{"compound": "AlN(10-10) (clean surface)", "system": "N atom (bonded to 2 H and C, and to Al of the surface; donating an H bond to N) of intact adsorbed aniline, coverage 1.08 × 10¹⁴ cm⁻²", "method": "r²SCAN+rVV10", "shortest N–H bond length [Å]": 1.02, "max. N-H bond distance [Å]": 1.05, "bond length d(N-C) [Å]": 1.43, "distance from adsorbate N to the bonded surface Al atom [Å]": 2.03, "H···N distance of the donated hydrogen bond [Å]": 1.97, "vertical distance above the highest heavy atom of the adsorbate-free surface [Å]": 1.8}
{"compound": "β-Si3N4 (0001) with surface densities of 6.0 nm⁻² for NH2 and 6.0 nm⁻² for NH", "system": "surface N atom (bonded to 2 H and Si, and to Zn of the adsorbate; donating an H bond to N; level with the adsorbate-free surface's top heavy atom) beside the adsorbed product of the step N-H* + ZnEt2 → N-ZnEt* + C2H6, coverage 0.67 × 10¹⁴ cm⁻²", "method": "r²SCAN+rVV10", "remark": "the product may have lower forms", "shortest N–H bond length [Å]": 1.01, "max. N-H bond distance [Å]": 1.02, "bond length d(N-Si) [Å]": 1.75, "length of the N-Zn bond to the adsorbed species [Å]": 2.20, "H···N distance of the donated hydrogen bond [Å]": 2.16}
{"compound": "bare monoclinic HfO2(-111)", "system": "N atom (bonded to 2 H and N, and to Hf of the surface; donating an H bond to O) of intact adsorbed N2H4, coverage 0.76 per nm²", "method": "r²SCAN+rVV10", "shortest N–H bond length [Å]": 1.02, "max. N-H bond distance [Å]": 1.04, "bond distance R(N–N) [Å]": 1.46, "distance from adsorbate N to the bonded surface Hf atom [Å]": 2.44, "H···O distance of the donated hydrogen bond [Å]": 1.88, "vertical distance above the highest heavy atom of the adsorbate-free surface [Å]": 0.9}
{"compound": "α-cristobalite SiO2 (101) with silanol number αOH = 4.9 nm⁻² (single silanols)", "system": "N atom (in H4NSi; bonded to 2 H and Si; accepting an H bond from O) of the adsorbed product of the step O-SiH2(NEt2)* + NH3 → O-SiH2(NH2)* + HNEt2 (earlier: SiH2(NEt2)2 binds at O-H and loses NEt2 as HNEt2), coverage 0.61 × 10¹⁴ cm⁻²", "method": "r²SCAN+rVV10", "remark": "the product may have lower forms", "shortest N–H bond length [Å]": 1.01, "max. N-H bond distance [Å]": 1.02, "bond length d(N-Si) [Å]": 1.74, "H-bond distance as acceptor, measured to the H on the donor O [Å]": 1.78, "vertical distance above the highest heavy atom of the adsorbate-free surface [Å]": 1.3}